* Mo3TiSe8 in P-6m2, selenium-site arsenic (site 2 of 4), 1 in 24: PET-MAD-S 1.6 (machine-learned potential) (remark: doubtful: it includes the strain energy of another functional's geometry) substitution energy 1.08 eV
* Mo4WNb3 in P4/mmm, molybdenum-site tantalum (8-fold site), 25% Ta: DFT-HSE06 density of states within about 0.4 eV of the Fermi level 0.606 states/eV per atom
* Al2GaCuIr2Ti3 in Amm2: vdW-DF-C09 density of states within about 0.2 eV of the Fermi level 0.451 states/eV per atom
* Ir4ZrMg3 in P4/mmm, neutral magnesium vacancy (site 3 of 3), 32-atom cell: HSE12s density of states within about 0.4 eV of the Fermi level 0.327 states/eV per atom
* ordered Rb2S0.5Se0.5(11-20) surface in R-3m, 5.5 Å film: TASK ionization energy 2.83 eV
* SnTi2ZrSe8, neutral titanium vacancy in a sheet, 24-atom cell: DFT-PBEsol (remark: doubtful: this method may have relaxed the cell to another structure than the given one) ionization energy 5.74 eV
* AgTbTe2 in P-421m: DFT-PBEsol (remark: not the ground state) volume 28.4 Å³ per atom
* HgP2 in P43212, (001) surface, 14.7 Å film: DFT-PBEsol surface energy 0.41 J/m²